Calculated properties

When BaCu2NaSb2 (P-3m1, No. 164) is calculated with r2SCAN+rVV10, the K_0 is 38 GPa.

We ran Boltzmann equation in the hybrid HSE06 on CdS2Zn (P-4m2, No. 115) and found that its ratio of κ_L along the most conductive direction to that along the least conductive at 300 K (Boltzmann transport, HSE06) is 1.04, its phonon thermal conductivity κ_ph in the direction where it is lowest, from the Boltzmann equation with HSE06 at 300 K is 15.38 W/m·K, its mean relative phonon linewidth at 300 K (HSE06) is 1.2 % and its HSE06-BTE ⟨κ_l⟩ at 300 K is 15.81 W/m·K.

We ran DFT (r2SCAN) on LaMg5S11Sb9Se9 (P1, No. 1) and found that its shear modulus μ is 12 GPa and its Young modulus is 31 GPa.

When CoGeTa (F-43m, No. 216) is calculated with DFT (r2SCAN), the shear modulus μ is 115 GPa and the Young modulus is 291 GPa.

In experiments on BeTe (F-43m), the smallest direct gap is 4.1 eV (298 K). When beryllium telluride (BeTe) (P6_3mc, No. 186) is calculated with evGW0 from r2SCAN, the lowest direct quasiparticle bandgap at the evGW₀ level is 4.30 eV.

We ran DFT (r2SCAN) on Cs2LiO4V (I-4, No. 82) and found that its ε_∞ (r2SCAN) is 3.12.

When CaYC4 (I41/amd) is calculated with DFT (r2SCAN), the average volume per atom is 14.6 Å³/atom.

We ran DFT (r2SCAN) on PtHfO4 (Imma) and found that its net magnetization is 0.00 μ_B/atom.